Computed values

Task: estimate the B2GP-PLYP-D3(BJ)//ωB97X-D3(BJ) result for the gas-phase dissociative electron attachment e⁻ + SnFCl → SnCl + F⁻ (remark: not checked against measurements).
Answer: 0 K thermochemical threshold energy 1.71 eV

Task: estimate the r²SCAN-D4//ωB97X-D3(BJ) result for the gas-phase dissociative electron attachment e⁻ + Sn(tBu)(NMe2)2 → Sn(tBu)(NMe2)⁻ + NMe2 (remark: not checked against measurements).
Answer: 0 K thermochemical threshold energy 0.43 eV

Q: What does ωB97M-V//ωB97X-D3(BJ) give for the gas-phase ion-pair formation e⁻ + Mg(NEt2)(OH) → Mg(OH)⁻ + NEt2⁺ (rearranged) + e⁻ (remark: not checked against measurements)?
A: The 0 K thermochemical threshold energy is 6.94 eV.

Q: What does r²SCAN-D4//ωB97X-D3(BJ) give for the gas-phase dissociative ionization e⁻ + nPrSH → C2H5 + CH2SH⁺ + 2 e⁻ (parent molecule: 1-propanethiol) (remark: not checked against measurements)?
A: The 0 K thermochemical threshold energy is 10.82 eV.

Q: What does PBE0-D3(BJ)//ωB97X-D3(BJ) give for the gas-phase ion-pair formation e⁻ + FeCp(SiH3)(CO)2 → FeCp(CO)2⁺ + SiH3⁻ + e⁻ (remark: not checked against measurements; the double hybrid and the other functionals disagree)?
A: The 0 K thermochemical threshold energy is 8.09 eV.

Q: What does ωB97M-V//ωB97X-D3(BJ) give for e + CH2F → F + CH2+ + 2e (dissociative ionization, gas phase) (remark: not checked against measurements)?
A: The 0 K thermochemical threshold energy is 15.44 eV.

Task: estimate the ωB97M-V//ωB97X-D3(BJ) result for the gas-phase dissociative electron attachment e⁻ + TiF2(NH3) → TiF(NH3) + F⁻ (remark: not checked against measurements; a ground state's spin is unsure).
Answer: 0 K thermochemical threshold energy 3.39 eV

Task: estimate the r²SCAN-D4//ωB97X-D3(BJ) result for the gas-phase reaction of Ag(OH) with a free electron to produce Ag and the OH⁻ anion (remark: not checked against measurements).
Answer: 0 K thermochemical threshold energy 0.70 eV

Q: What does B2GP-PLYP-D3(BJ)//ωB97X-D3(BJ) give for the gas-phase dissociative electron attachment e⁻ + HfCl4(PMe3) → HfCl3(PMe3)⁻ + Cl (remark: not checked against measurements; a ground state's spin is unsure)?
A: The 0 K thermochemical threshold energy is 4.45 eV.

Q: What does ωB97M-V//ωB97X-D3(BJ) give for the gas-phase dissociative ionization e⁻ + AgCp → Ag⁺ + Cp + 2 e⁻ (remark: not checked against measurements)?
A: The 0 K thermochemical threshold energy is 8.83 eV.

Task: estimate the B2GP-PLYP-D3(BJ)//ωB97X-D3(BJ) result for the gas-phase dissociative ionization e⁻ + iPr-fmd → (CH3)2CHNCHN + iPr⁺ + 2 e⁻ (parent molecule: the neutral radical of the N,N'-diisopropylformamidinato ligand) (remark: not checked against measurements).
Answer: 0 K thermochemical threshold energy 10.53 eV

Task: estimate the PBE0-D3(BJ)//ωB97X-D3(BJ) result for I⁻ formation from gaseous FeI2(CO)2 by electron-induced ion-pair dissociation, leaving FeI(CO)2⁺ (remark: not checked against measurements; a ground state's spin is unsure).
Answer: 0 K thermochemical threshold energy 6.92 eV

Q: What does B2GP-PLYP-D3(BJ)//ωB97X-D3(BJ) give for the gas-phase dissociative electron attachment e⁻ + ZrCl3(NMe2) → ZrCl2(NMe2)⁻ + Cl (remark: not checked against measurements)?
A: The 0 K thermochemical threshold energy is 4.26 eV.

Q: What does ωB97M-V//ωB97X-D3(BJ) give for the gas-phase ion-pair formation e⁻ + YMe2(OH) → YMe2⁺ + OH⁻ + e⁻ (remark: not checked against measurements)?
A: The 0 K thermochemical threshold energy is 9.48 eV.

Task: estimate the B2GP-PLYP-D3(BJ)//ωB97X-D3(BJ) result for the gas-phase ion-pair formation e⁻ + CHI → CI⁺ + H⁻ + e⁻ (remark: not checked against measurements; a ground state's spin is unsure).
Answer: 0 K thermochemical threshold energy 11.34 eV

Task: estimate the PBE0-D3(BJ)//ωB97X-D3(BJ) result for the gas-phase reaction e + TeCl4 → TeCl3 + Cl⁺ + 2e (remark: not checked against measurements).
Answer: 0 K thermochemical threshold energy 15.45 eV